Calculations on glide on (101̄0) with slip vector 1/3[1̄21̄0] in Ru [P6₃/mmc, No. 194] (under 2% compressive biaxial strain in the plane) with RPBE on r2SCAN geometries (remark: not checked against measurements) yield a γus (normal and lateral relaxation) of 958 mJ/m². Calculations on the dissociation step HI(a) → H(a) + I(a) on CsCl-type RuSi(110) terminated by both Ru and Si with harmonic transition-state theory on r2SCAN+rVV10//rev-vdW-DF2 (remark: the same calculation in rev-vdW-DF2 missed its lab check on barriers; the saddle is mainly another motion than the bond's breaking) yield a log10 k_fwd (s⁻¹) at 200 °C of 11.8, a log10 k_fwd (s⁻¹) at 300 °C of 11.9, a log10 k_fwd (s⁻¹) at 400 °C of 12.0, a log₁₀(k_−1/s⁻¹), reverse step, per site with θ = 1 for each reacting adsorbate, T = 300 °C of 0.7 and a log10 of the reactive sticking coefficient at 300 °C of 0.0. With rev-vdW-DF2, we obtain for the reaction Al(N(CH3)2)2(CH3)* → Al(N(CH3)2)(CH3)* + N(CH3)2* on Al-terminated Al3Ta(110) (remark: this method puts whole depositions too far uphill) a ΔrE for separately adsorbed species of 0.30 eV. Calculations on an O atom (neighbours Ga at 1.84 Å (which has 3 O), Zn at 2.07 Å (4 O), Zn at 2.12 Å (4 O), In at 2.18 Å (6 O); 2.47 Å from the defect) at an O vacancy (charge +1; the missing O was bonded to 2 In, 1 Ga and 1 Zn; nearest metals Ga at 1.7 Å, Zn at 2.0 Å, In at 2.5 Å, In at 2.9 Å and Ga at 3.2 Å) in InGaZnO₄ (amorphous, low density, 5.53 g/cm³) with HSE06 on r2SCAN geometries (remark: a learned potential made the glass; this form is never the stable one in HSE06) yield a spin-up minus spin-down s-electron count in the atomic PAW sphere of 0.005 electrons and an on-site p spin magnetisation within the PAW radius of 0.052 electrons. With r2SCAN ΔSCF, we obtain for a Ta atom (bonded to 2 O at 2.07 to 2.11 Å, 4 N at 2.12 to 2.52 Å and 1 Ta at 2.78 Å; bonded to the added O; in the electrode's outer plane) at O on N's site (in the electrode's outer plane) in a stack of monoclinic HfO₂(001) sandwiched between TaN(001) electrodes (remark: atoms' shifts narrowly missed their lab check; one small model of the interface; the stack has a lower, rebuilt form) a Ta 4f BE shift vs. TaF₅(g) (solid from EF, gas from E_vac) of -11.33 eV and a Ta 4f binding energy shift with respect to the average peak position within the electrode without the defect of 0.62 eV. With ωB97M(2)//PBE0-D3(BJ), we obtain for the gas-phase reaction SEt → S + Et (remark: not checked against measurements) a bond dissociation enthalpy at 298 K of 302.2 kJ mol⁻¹. Calculations on a B interstitial defect (Bᵢ) in 2H-WS₂ [P6₃/mmc, No. 194] with DD-RSH-CAM yield a nearest-neighbour B–S distance, charge state +1 of 1.65 angstrom, a nearest-neighbour B–S distance, charge state 0 of 1.67 angstrom and a nearest-neighbour B–S distance, charge state -1 of 1.70 angstrom. With ωB97M-V/SMD//B3LYP-D4, we obtain for HF₂⁻ attack on the germanium model cluster Ge(GeH₃)₃-H in water with cleavage of the Ge–H bond (3 further explicit waters, etchant at 1 mol/L, direct path with no adduct) (remark: this method missed its lab check) a reactant-complex free energy at 25 °C, referenced to the free reactants of 28.3 kJ mol⁻¹, a Gibbs energy of activation Δ‡G from separated reactants (germanium–fluorine bond formation, germanium–hydrogen bond cleavage and hydrogen transfer, T = 25 °C) of 135.1 kJ mol⁻¹ and a relative free energy of the product complex (PC) at 25 °C, with the sum of the isolated reactants set to zero of 23.0 kJ mol⁻¹. Calculations on Cu incorporated on the N sublattice (CuN) in Ta₄N₅ [I4/m, No. 87] (the lowest of the inequivalent sites, rich limits set by the pure elements or spontaneous vacancies, ignoring other compounds) with optB86b-vdW on r2SCAN geometries (remark: not checked against measurements) yield a dissolution energy of Cu from bulk Cu (Ta-rich) of 1.48 eV and a dissolution energy of Cu from bulk Cu (N-rich) of 3.52 eV. Calculations on the band of the antisymmetric Al-O stretch of OH bonded to three Al (mixed with the skeletal bend at OH bonded to three Al; bend of OH bonded to Al; 7 modes per cell) on hydroxylated α-Al₂O₃(0001) (5.1 terminal OH/nm², 5.1 bridging OH/nm²) (1.4 nm² cell) with DFT (PBEsol) (remark: not checked against measurements; rough, from few k-points) yield an IR intensity per cell summed over both in-plane directions of 2100 km/mol. Calculations on the gas-phase oxidative addition Rh(MeCp) + H2O → RhH(MeCp)(OH) with transition-state theory with Eckart tunneling on PW6B95-D3(BJ)//ωB97X-D3(BJ) (remark: the same calculation in ωB97M-V missed its lab check on rates; needs a change of spin, so may be far slower; may be far slower at low pressure) yield a log10 of the singlet-channel high-pressure limiting rate coefficient in cm³ molecule⁻¹ s⁻¹ at 100 °C of -17.8, a log10 of the singlet-channel high-pressure limiting rate coefficient in cm³ molecule⁻¹ s⁻¹ at 200 °C of -17.0, a log10 of the singlet-channel high-pressure limiting rate coefficient in cm³ molecule⁻¹ s⁻¹ at 300 °C of -16.5 and a log10 of the singlet-channel high-pressure limiting rate coefficient in cm³ molecule⁻¹ s⁻¹ at 400 °C of -16.0. With one-shot HSE06 on r2SCAN+rVV10 orbitals and geometries, we obtain for a free-standing (101) film of 8 cation layers cut from monoclinic (P21/c) HfO2 (with 2 H2O taken up on each face per 41 Å² cell) (remark: the same calculation in r2SCAN+rVV10 missed its lab check) a γ_surf (mean of both faces, relative to the crystal and free H2O at 0 K) of 0.32 J/m2 and an integral adsorption energy per H₂O, starting from the uncovered film (negative for exothermic uptake) of -1.770 eV.